| Compound | Space group | System | Functional | Remark | Cr defect site moment along the supercell's total magnetic moment [μ_B] |
|---|---|---|---|---|---|
| Ag | Fm3̄m | substitutional Cr | RPBE | - | 4.01 |
| Al | Fm3̄m | substitutional Cr | PBEsol | it's magnetic in only some functionals | 2.00 |